First-principles data

| formula | symmetry | theory | bulk elastic modulus [GPa] | lab value |
|---|---|---|---|---|
| SrCdS2O8 | R-3, rhombohedral | SevenNet-0 (machine-learned potential) | 55 | - |
| BeCdSSe | Pmm2, orthorhombic | DFT (PBEsol) | 70 | - |
| NiO | P4_2/mmc, tetragonal | DFT (PBEsol) | 211 | NiO (bunsenite, periclase group, Fm-3m): bulk modulus = 195 GPa (adiabatic, from compression data, Birch-Murnaghan fit) |
| SrSnTe2 | R-3m, rhombohedral | PET-MAD-S 1.6 (machine-learned potential) | 37 | - |
| B2NP | P3m1, trigonal | MACE-MPA-0 (machine-learned potential) | 187 | - |
| ordered Sc0.25Al0.5Ga0.25N | Pmm2, orthorhombic | PET-MAD-S 1.6 (machine-learned potential) | 183 | - |
| CaLaS2 | P4/mmm, tetragonal | PET-OMAD-S (machine-learned potential) | 69 | - |
| MgScNO | P4/mmm, tetragonal | PET-OMAD-S (machine-learned potential) | 181 | - |
| ordered CsBa0.25Sr0.75As0.5Sb0.5 | Fmm2, orthorhombic | PET-OMAD-S+D3(BJ) (machine-learned potential) | 18 | - |
| ordered YHf0.5Zr0.5NO2 | C2, monoclinic | MACE-MPA-0+D3(BJ) (machine-learned potential) | 188 | - |
| CsGaNH | P3m1, trigonal | DFT (PBEsol) | 64 | - |
| Li3PTe4 | P-43m, cubic | PET-OMAD-S (machine-learned potential) | 8 | - |